DFT results

crystal & space group & method & ΔEf [eV atom⁻¹] \\
\hline
Ga₅Al₃N₅As₃ & Pm & r2SCAN & -0.1 \\
RuPdSi & P4/nmm & r2SCAN & -0.3 \\
TiSnN₂H₂ & P4mm & r2SCAN & 0.1 \\
ordered In₂Se₀.₅S₀.₅ & R3̄m & PBEsol & -0.3 \\